Computed values

## single W atom on freestanding monolayer h-BN with one B vacancy, where it lands
r2SCAN+rVV10 results
remark: this method missed its lab check
normal distance to the central plane of the 2D layer: 1.32 Å

## amorphous SiO2 on amorphous InGaZnO4 (model 2), Ga atom (bonded to 3 O at 1.80 to 1.83 Å and 1 F at 1.86 Å; bonded to the added F; 3.6 Å into the amorphous InGaZnO4 from the interface) at an O vacancy with added 2 F (charge 0; 2.9 Å into the amorphous InGaZnO4 from the interface) in a stack
HSE06 ΔSCF results
remark: atoms' shifts narrowly missed their lab check; one small model of the interface; includes a wider rearrangement of the stack
Ga 2p CLS vs. mean BE inside defect-free a-InGaZnO4: 0.31 eV

## amorphous SiO2 with 4.1 OH per nm², inhibitor layer of pyrrole (bound by pyrrole + OH* → C4H4N* + H2O), 1.45 nm² cell
HSE06-D3(BJ)//r2SCAN+rVV10 results
remark: r2SCAN+rVV10 missed its lab check on layers' densities and losses; one patch of a glass that a learned potential made; the full layer is unfavourable at 200 °C and 100 Pa; the slab has a lower form; this layer may not form
reaction energy per newly adsorbed molecule as the surface density rises from 2.1 to 2.8 molecules/nm²: 0.70 eV
reaction energy per newly adsorbed molecule as the surface density rises from 2.8 to 3.4 molecules/nm²: 1.06 eV

## Hf5CuPb3 (P63/mcm), r2SCAN structure
LAK results
⟨v_F⟩: 3.42 ×10⁵ m/s

## gaseous Mo(CO)(PF3)⁻, doublet, anion of: carbonyl(trifluorophosphine)molybdenum
ωB97X-D3(BJ) results
ZPVE: 0.487 eV
lowest harmonic vibrational frequency: 38 cm^-1
harmonic wavenumber of the highest-frequency mode: 1835 cm^-1

## amorphous In-Ga-Zn oxide (In:Ga:Zn = 2:1:2), H atom (neighbours Ga at 1.66 Å (which has 3 O), Zn at 1.68 Å (3 O); nearest O at 2.79 and 2.80 Å) at an O vacancy holding one H (charge 0; as H on metal; the missing O was bonded to 1 In, 1 Ga and 1 Zn; nearest metals Ga at 1.8 Å, Zn at 1.9 Å, In at 2.7 Å, Zn at 3.0 Å and Zn at 3.3 Å)
DFT-r2SCAN results
remark: not checked against measurements; a learned potential made the glass; it may ionize in a larger cell; this form is never the stable one in HSE06
isotropic hyperfine coupling a_iso(¹H): 24.9 MHz
¹H hyperfine coupling tensor principal component (smallest in magnitude): 21.4 MHz
¹H hyperfine interaction along the principal axis of second-strongest coupling: 21.9 MHz
largest-magnitude eigenvalue of the ¹H hyperfine matrix: 31.4 MHz

## Si(100)-(2×1) with the dangling bond of every dimer atom saturated by one F, surface Si atom (bonded to 3 Si, and to Cl of the adsorbate; 1.5 Å below the adsorbate-free surface's top heavy atom) beside reacted AlCl3 (split into AlCl2F (with F from the slab, on F) and Cl (on Si)), coverage 0.85 per nm²
r2SCAN ΔSCF on r2SCAN+rVV10 geometries results
remark: its lab check passed, but had no case like this; other products may be lower
Si 2p3/2 binding energy (referenced to the vacuum level of the adsorbate-free surface, calibrated to one measured line): 106.44 eV
E_B(Si 2p3/2) − E_B(substrate Si 2p3/2): 0.90 eV
Si 2p3/2 XPS shift due to initial-state effects, measured from the substrate's own peak: 0.68 eV
ΔBE_final(Si 2p3/2) vs. substrate peak: 0.22 eV

## clean W(110) surface, reaction C2H5O* → C2H5* + O* at a full inhibitor layer of ethanol (bound by EtOH → C2H5O* + ½ H2; 6.7 per nm²), 1.48 nm² cell
r2SCAN+rVV10 results
QTAIM charge of the reacting W atom at the transition state: 0.29 e
QTAIM charge of the reacting C atom at the transition state: 0.01 e
QTAIM charge of the reacting O atom at the transition state: -1.10 e

## Ru in place of one Rh atom 2.2 Å below the Rh(111) surface
BEEF-vdW on rescaled rev-vdW-DF2 geometries results
remark: the same calculation in rev-vdW-DF2 missed its lab check on pure metals
Ru_Rh defect formation energy with chemical potentials from solid Ru and solid Rh: -0.06 eV
energy of segregation from the corresponding site 4.3 Å deep to this site (negative if favorable): -0.09 eV

## CuAl (C2/m), Cu on Al's site, site of multiplicity 2 and symmetry 2/m, cell with β = 125°
r2SCAN + dilute-defect thermodynamics results
remark: not checked against measurements
effective formation energy at 300 °C in the stoichiometric crystal: 0.42 eV
E_f^eff (300 °C, 0.2 at.% excess Al): 0.94 eV
E_f^eff (300 °C, 0.2 at.% excess Cu): -0.02 eV

## O vacancy in a-InGaZnO4 (quench rate 3 K/ps), 31 sampled sites that can trap electrons, Fermi level at the conduction band minimum
HISS results
remark: a learned potential made the glass; not checked against measurements
share of sites most stable in charge state 0: 71 %
share of sites most stable in charge state +2: 29 %

## an adatom of Au on free-standing monolayer WS2 (2H) under 2% biaxial compression
rev-vdW-DF2 results
remark: not checked against measurements
formation enthalpy of the neutral defect with respect to fcc Au: 2.55 eV

## a 5-atom Co cluster on Ag(111), unreacted with the surface
r2SCAN+rVV10 results
remark: this method missed its lab check
energy of the heaped or upright form less the flat-lying form: -0.04 eV

## gaseous GeCl⁻, anion of: chlorogermylidyne radical
ωB97M-V//ωB97X-D3(BJ) results
spin degeneracy of the electronic ground state: 3

## atomic F overlayer on the N-Ti co-terminated (100) face of TiN, 1.07 nm² cell
optB88-vdW//rev-vdW-DF2 results
remark: not checked against measurements; the surface itself rearranges; may be far too high, as forms that rebuild the surface were set aside
mean energy of formation per adsorbate from F2(g) at 17.7 per nm²: -3.37 eV

## Ir(C2H5)(CO)3* fragmentation step giving Ir(CO)3* + C2H5* on an Ir(111) slab
RPBE//rev-vdW-DF2 results
remark: this method puts whole depositions too far uphill; a ligand is bound by another atom than usual
ΔE_rxn (species adsorbed separately): -0.38 eV

## gaseous SnOF, name: fluorooxotin
ωB97X-D3(BJ) results
q_Hirshfeld(Sn): 0.59 e
q_Hirshfeld(O): -0.27 e
q_Hirshfeld(F): -0.32 e
Hirshfeld spin population ρ_spin(Sn): 0.03
Hirshfeld spin population ρ_spin(O): 0.95
Hirshfeld spin population ρ_spin(F): 0.02

## Ge-H bond oxidation by aqueous HO2⁻ (SiGe cluster model GeH2(SiH3)-H), 3 further explicit waters, etchant at 1 mol/L, one-step oxidation
ωB97M-V/C-PCM//B3LYP-D4 results
remark: this method missed its lab check; probably too high, as this functional overestimates saddles with a long O-O bond
relative free energy of the TS (Ge-H and O-O cleavage with Ge-O and H-O formation, separated reactants = 0, 25 °C): 145.7 kJ mol⁻¹

## hydroxylated bixbyite In2O3(111), with 3.4 bridging OH per nm²
r2SCAN ΔSCF on r2SCAN+rVV10 geometries results
remark: its calibration, in a metal, may not carry over
binding energy E_b of the 3d5/2 level of interior indium approximately 4 Å deep (with respect to the vacuum level, aligned to one measured peak): 448.24 eV

## AlN(10-10), with one OH on each top Al and one H on each top N, after replacing 4.3 OH per nm² by Cl, 0.93 nm² cell
r2SCAN+rVV10 results
remark: the starting surface has a lower form
shift of the vacuum level from the unmodified surface, relative to the potential deep in the slab: 1.15 eV

## molybdenum (Im-3m, No. 229), in tension along [110], other stresses relaxed
DFT-r2SCAN results
interatomic distance for the most elongated Mo–Mo neighbor pair under 12.5% tensile strain: 2.947 Å
interatomic distance for the most elongated Mo–Mo neighbor pair under 15% tensile strain: 2.991 Å
interatomic distance for the most elongated Mo–Mo neighbor pair under 17.5% tensile strain: 3.036 Å
interatomic distance for the most elongated Mo–Mo neighbor pair under 20% tensile strain: 3.082 Å

## beta-Ga2O3 (C2/m), C on O's site next to N on O's site, charge 0, spin 1/2, on the O site with 3 Ga at a mean 1.87 Å and the O site with 3 Ga at a mean 1.87 Å, about Cs symmetry, nucleus: Ga with 5 O at 1.95 to 2.21 Å and 1 C at 2.01 Å, 2.01 Å from the atom with the most spin
r2SCAN on HSE06 geometries results
remark: this charge is never the stable one; the isotropic part lacks core polarization; in a test radical the isotropic part was over 25% off the all-electron value
A_iso(⁶⁹Ga): -134 MHz
⁶⁹Ga anisotropic hyperfine parameter b (A∥ = a + 2b): 1.93 MHz

## Ca-Pd-In compound CaPdIn (Pnma, No. 62), r2SCAN structure, axes b < a < c
HSE06 + Boltzmann transport with a constant mean free path results
remark: the same calculation in r2SCAN missed its lab check; a component's sign depends on the scattering that is assumed; so anisotropic that a polycrystal's value can lie far from the mean
ordinary low-field Hall coefficient R_H for B ∥ a at 295 K (negative for electrons): 3.65 ×10⁻¹⁰ m³/C
ordinary low-field Hall coefficient R_H for B ∥ b at 295 K (negative for electrons): 0.781 ×10⁻¹⁰ m³/C
weak-field ordinary Hall constant at 295 K for a c-axis field (positive if hole-like): 2.53 ×10⁻¹⁰ m³/C
ordinary Hall effect (OHE) coefficient averaged over orientations at 295 K (weak field, negative for electrons): 2.32 ×10⁻¹⁰ m³/C

## gas-phase dissociative attachment (e + SiF3(O2CH) → O2CH + SiF3⁻)
B2GP-PLYP-D3(BJ)//ωB97X-D3(BJ) results
remark: not checked against measurements
thermochemical threshold E_th(0 K): 3.22 eV